## porous organosilica glass (SiCOH) with Me/Si = 2/3 (simulation cell: Si27C18O45H54), reaction Si-CH3 + CH3OH → Si-OCH3 + CH4 of one molecule with one Si-CH3 bond, at one 1.85 Å Si–C linkage selected for a low-energy final state, target Si bonded to 3 O and 1 C, leaving C to 3 H and 1 Si, with Si–C–X angles of 111°, 111° and 112°
PBE0-D3(BJ) on r2SCAN+rVV10 geometries results
remark: the glass is a bond-switching model
computed Eg(Γ) before the molecule arrives: 7.77 eV
computed supercell band gap at Γ with the unreacted molecule nearby: 7.01 eV
computed Γ-point band gap of the cell at the transition state: 6.68 eV
computed cell bandgap at the Γ point after the reaction: 7.47 eV

## amorphous-phase Hf2Si2O5N2, reaction Hf-N + H2 → Hf-H + H-N of one molecule with one Hf-N bond, for a representative 2.22 Å bond between the Hf under attack (bound to 3 O, 4 N) and the leaving-group N (bound to 4 Hf, at 94°, 112° and 113° to the bond)
r2SCAN+rVV10 results
remark: a learned potential made the glass
computed Eg(Γ) before the molecule arrives: 3.14 eV
computed supercell band gap at Γ with the unreacted molecule nearby: 3.14 eV